First-principles data

(110) CsCl-type ScCd surface, 9.9 Å film
functional: DFT (PBE)
density of states within about 0.2 eV of the Fermi level: 1.429 states/eV per atom

(110) RhNiAl2 surface (No. 123), 8.4 Å film
functional: DFT (PBEsol)
density of states within about 0.2 eV of the Fermi level: 0.470 states/eV per atom

(11-20) MgAg surface (No. 166), 6.0 Å film
functional: DFT-LDA
density of states within about 0.2 eV of the Fermi level: 0.388 states/eV per atom

(001) WPt surface (No. 51), 10.0 Å film
functional: DFT (PBE)
density of states within about 0.2 eV of the Fermi level: 0.824 states/eV per atom

hcp Ag (No. 194)
functional: revPBE
density of states within about 0.2 eV of the Fermi level: 0.290 states/eV per atom
mean Fermi velocity: 13.46 10⁵ m/s

HfZrN2 (Pmmn)
functional: r2SCAN meta-GGA
density of states within about 0.2 eV of the Fermi level: 0.250 states/eV per atom

(001) Pd2Au surface (No. 63), 4.0 Å film
functional: DFT (PBEsol)
density of states within about 0.2 eV of the Fermi level: 1.349 states/eV per atom

(11-20) 1T-PtTe2 surface, 4.1 Å film
functional: DFT (PBE)
density of states within about 0.2 eV of the Fermi level: 0.567 states/eV per atom

(110) Nb surface, 13.8 Å film
functional: DFT (PBE)
density of states within about 0.2 eV of the Fermi level: 1.338 states/eV per atom

(10-10) TiNb3Ru6Al2 surface (No. 164), 11.3 Å film
functional: DFT (PBEsol)
density of states within about 0.2 eV of the Fermi level: 0.579 states/eV per atom

MoRu (No. 221)
functional: DFT (PBE)
density of states within about 0.2 eV of the Fermi level: 1.943 states/eV per atom
mean Fermi velocity: 3.363 10⁵ m/s
spin polarisation near the Fermi level: 18.38 %
largest spin moment on one atom: 0.348 μB

(100) YNi2B2C surface (No. 139), 7.0 Å film
functional: rev-vdW-DF2
density of states within about 0.2 eV of the Fermi level: 0.482 states/eV per atom

Rh2P (Fm-3m), (111) surface, 12.7 Å film
functional: DFT (PBEsol)
density of states within about 0.2 eV of the Fermi level: 0.461 states/eV per atom

(100) D022 TiAl3 surface, 5.7 Å film
functional: DFT-LDA
density of states within about 0.2 eV of the Fermi level: 0.845 states/eV per atom

ScAu2 (I4/mmm), (100) surface, 5.3 Å film
functional: DFT (PBEsol)
density of states within about 0.2 eV of the Fermi level: 0.755 states/eV per atom

B2 RuTi (Pm-3m), (110) surface, 13.1 Å film
functional: revPBE
density of states within about 0.2 eV of the Fermi level: 0.637 states/eV per atom

Mn2Sb (P4/nmm), (100) surface, 9.7 Å film
functional: RPBE
remark: not the ground state
density of states within about 0.2 eV of the Fermi level: 1.021 states/eV per atom
spin polarisation near the Fermi level: 7.42 %
largest spin moment on one atom: 3.845 μB

SnMoS4 (No. 12), nanosheet, 2 layers
functional: DFT-LDA
density of states within about 0.2 eV of the Fermi level: 0.380 states/eV per atom

(11-20) NiAuSn2 surface (No. 164), 8.3 Å film
functional: DFT (PBE)
density of states within about 0.2 eV of the Fermi level: 0.726 states/eV per atom

VFeBr6 (No. 146), nanosheet, 2 layers
functional: DFT-LDA
remark: not the ground state
density of states within about 0.2 eV of the Fermi level: 1.492 states/eV per atom
spin polarisation near the Fermi level: 5.97 %
largest spin moment on one atom: 3.438 μB

(100) ZrGa3 surface (No. 139), 7.8 Å film
functional: WC
density of states within about 0.2 eV of the Fermi level: 0.680 states/eV per atom

(100) PdAuSn8 surface (No. 21), 9.9 Å film
functional: DFT (PBE)
density of states within about 0.2 eV of the Fermi level: 0.473 states/eV per atom

(110) PdAsSe surface (No. 198), 8.6 Å film
functional: WC
density of states within about 0.2 eV of the Fermi level: 0.427 states/eV per atom

(110) β-LiPb surface (No. 221), 12.4 Å film
functional: DFT (PBEsol)
density of states within about 0.2 eV of the Fermi level: 0.339 states/eV per atom

(111) antifluorite Mg2Pb surface, 15.9 Å film
functional: DFT (PBEsol)
density of states within about 0.2 eV of the Fermi level: 0.084 states/eV per atom

Ba2GeSi, thin film exposing the (010) face, about 8 Å thick (on the ordered crystal's own axes), with As for the outermost Si
functional: DFT (PBE)
density of states within about 0.2 eV of the Fermi level: 0.896 states/eV per atom

CoNiSi4 (P4/mmm)
functional: DFT-LDA
density of states within about 0.2 eV of the Fermi level: 0.199 states/eV per atom

(100) orthorhombic PdSi surface, 11.1 Å film
functional: DFT (PBE)
density of states within about 0.2 eV of the Fermi level: 0.370 states/eV per atom

Fe3Co (Pmma), (100) surface, 4.0 Å film
functional: DFT-LDA
density of states within about 0.2 eV of the Fermi level: 1.099 states/eV per atom
spin polarisation near the Fermi level: -49.17 %
largest spin moment on one atom: 2.762 μB

(100) Au3Bi surface (No. 59), 4.6 Å film
functional: PBE+D4
remark: doubtful
density of states within about 0.2 eV of the Fermi level: 0.309 states/eV per atom

GdS (No. 225)
functional: r2SCAN meta-GGA
remark: not the ground state
density of states within about 0.2 eV of the Fermi level: 0.509 states/eV per atom
mean Fermi velocity: 7.643 10⁵ m/s
spin polarisation near the Fermi level: -19.40 %
largest spin moment on one atom: 6.954 μB

CoTe2 (P-3m1), sheet, 2 layers
functional: DFT-LDA
density of states within about 0.2 eV of the Fermi level: 0.606 states/eV per atom